LiVSi2O6 pyroxene(001) surface, film thickness 7.4 Å by DFT (r2SCAN) -> density of electronic states g(E) within roughly 0.2 eV on either side of the Fermi level 0.198 states/eV per atom, DOS spin polarization near E_F 100 %, largest local spin magnetic moment μ_spin 2.118 μ_B
Heusler YCu2In [Fm-3m] by DFT-PBEsol -> density of electronic states g(E) within roughly 0.2 eV on either side of the Fermi level 0.349 states/eV per atom, mean magnitude of the group velocity on the Fermi surface 6.854 10⁵ m/s
C4 Nb1 Ta2 V1(11-20) surface [R3m], film thickness 6.2 Å by DFT (r2SCAN) -> density of electronic states g(E) within roughly 0.2 eV on either side of the Fermi level 0.465 states/eV per atom
Fe2Al [I41/amd], (001) surface, 22.3 Å film by DFT (r2SCAN) -> density of electronic states g(E) within roughly 0.2 eV on either side of the Fermi level 0.522 states/eV per atom, DOS spin polarization near E_F -28.41 %, largest local spin magnetic moment μ_spin 2.790 μ_B
Sn4S5 [I4/m], (001) surface, 5.5 Å film by DFT (r2SCAN) -> density of electronic states g(E) within roughly 0.2 eV on either side of the Fermi level 0.394 states/eV per atom
Ag1 Al1 Hf1 Pd1(110) surface [F-43m], film thickness 11.4 Å by DFT-PBEsol -> density of electronic states g(E) within roughly 0.2 eV on either side of the Fermi level 0.572 states/eV per atom
La2PdZn [P21/m], (110) surface, 10.6 Å film by r2SCAN+SOC -> density of electronic states g(E) within roughly 0.2 eV on either side of the Fermi level 1.018 states/eV per atom
Cu1 La1 Mg1 [P-62m] by hybrid DFT (HSE06) -> density of electronic states g(E) within roughly 0.2 eV on either side of the Fermi level 0.755 states/eV per atom
Au1 P1 Sr1(100) surface [I4_1md], film thickness 10.7 Å by r2SCAN+D3(BJ) -> density of electronic states g(E) within roughly 0.2 eV on either side of the Fermi level 0.235 states/eV per atom
Mg5In2Sn2 [C2/m], (001) surface, 6.2 Å film by hybrid DFT (HSE06) (remark: doubtful) -> density of electronic states g(E) within roughly 0.2 eV on either side of the Fermi level 0.360 states/eV per atom
C1 Hf2 In2 Ti4 [I4/mmm] by vdW-DF3-opt2 -> density of electronic states g(E) within roughly 0.2 eV on either side of the Fermi level 1.096 states/eV per atom
AuCuIn, (001) film, about 14 Å thick (on the ordered crystal's own axes), with Pd for the outermost In by HISS (remark: doubtful) -> density of electronic states g(E) within roughly 0.2 eV on either side of the Fermi level 0.285 states/eV per atom